Simulation summary

formula & symmetry & method & result \\
\hline
TaNbPd3 & P4mm & PET-OMat-S (machine-learned potential) & elastic constant C44 85.82 GPa; Poisson's ratio (Hill average) 0.403 \\
SnZn$_4$Te$_5$ & No. 166 & PET-OMAD-S (machine-learned potential) & elastic constant C44 28.52 GPa; Poisson's ratio (Hill average) 0.307; longitudinal speed of sound in a polycrystal 3.585 km/s; transverse speed of sound in a polycrystal 1.893 km/s; elastic Debye temperature 218.2 K \\
In$_3$AlNP$_3$ & No. 156 & GGA-PBEsol & elastic constant C44 28.88 GPa; Poisson's ratio (Hill average) 0.313; Vickers hardness (empirical estimate) 5.154 GPa; longitudinal speed of sound in a polycrystal 5.208 km/s; transverse speed of sound in a polycrystal 2.718 km/s; elastic Debye temperature 325.6 K \\
IrGa2Al6 & P-62m & MACE-MPA-0 (machine-learned potential) & elastic constant C44 24.13 GPa; Poisson's ratio (Hill average) 0.382; longitudinal speed of sound in a polycrystal 4.810 km/s; transverse speed of sound in a polycrystal 2.102 km/s; elastic Debye temperature 277.2 K \\